DFT results

crystal	symmetry	case	functional	r_min(W–As), charge state q = 0 [Å]	tungsten displacement from the lattice site in the 0 charge state [Å]
cubic ordered In0.75Al0.25As	No. 215	substitutional W impurity at the In site, an ordered alloy	DD-RSH-CAM	2.51	0.06